| Formula | Space group | Theory | Remark | Magnetic moment [μB per atom] |
|---|---|---|---|---|
| ScRu2Sb | Fm-3m | r²SCAN | - | 0.00 |
| PdRh3Mo2O12 | Cmm2 | r2SCAN+U | - | 0.06 |
| TlGaAlI3 | P21/m | r2SCAN+rVV10 | - | 0.00 |
| GdLu3O6 | R3 | HSE06 | the magnetic order is undecided | 0.70 |